Calculated properties

## ScGaAl2N4 [Pmm2], +2% biaxial strain in the (001) plane
r2SCAN results
d_max from Al to its first coordination shell: 1.926 angstrom
(001) out-of-plane strain: -2.588 %

## Cu₂SbTe [P6̄m2]
r2SCAN results
lattice constant a: 4.179 angstrom
unit-cell parameter c: 5.277 angstrom
density: 7.834 g cm⁻³
⟨d_NN⟩: 2.651 angstrom

## AlCCo₂Fe [P4/mmm], +2% (100) biaxial strain
HSE06 results
computed VBM–CBM gap: 0.00 eV

## chalcopyrite CdP₂Si
HSEsol results
computed VBM–CBM gap: 1.91 eV
observed: band gap = 2.1 eV (single crystal)

## Hf₂Sn [I4/mmm]
mBEEF results
ΔE_f: -0.36 eV/atom

## Se₂V₃ [I4/mmm]
HISS results
average DOS within approximately ±0.4 eV of the Fermi level: 0.475 states/eV per atom

## BCo₂Ga₂La [P4/mmm], under +3.38% shear between [100] and [001]
PET-OMat-S (machine-learned potential) results
softest optical mode frequency at q = 0 (negative if unstable): 101.0 cm⁻¹

## AlCW₂ [P6₃/mmc]
r2SCAN results
remark: without LO-TO splitting
highest Γ-point phonon frequency: 691 cm⁻¹

## CdPb₄Se₂Te₃ [R3m]
LDA results
computed lowest direct band-gap energy E_dir: 0.507 eV

## C₂FHf₃ [P3̄m1]
r2SCAN results
remark: without LO-TO splitting
highest Γ-point phonon frequency: 626 cm⁻¹

## Ga5AlN4P2 [P3m1]
r2SCAN results
lattice constant a: 3.381 angstrom
unit-cell parameter c: 16.85 angstrom
density: 4.913 g cm⁻³
⟨d_NN⟩: 2.014 angstrom

## Fe₃NiZr₈ [P422]
BLYP results
remark: doubtful: it includes the strain energy of another functional's geometry
ΔE_f: -0.18 eV/atom